First-principles data

Crystal	Case	Functional	Distance from O to Zr (the 2 nearest Zr) [Å]	Stretching force constant between O and Zr (the 2 nearest Zr) [eV/Å²]	Distance from O to Zr (the 3rd nearest Zr) [Å]	Stretching force constant between O and Zr (the 3rd nearest Zr) [eV/Å²]	Distance from O to Zr (the 4th nearest Zr) [Å]	Stretching force constant between O and Zr (the 4th nearest Zr) [eV/Å²]
monoclinic zirconium(IV) oxide	O site, CN = 4	DFT-HSE06	2.16	3.3	2.25	1.0	2.26	-0.5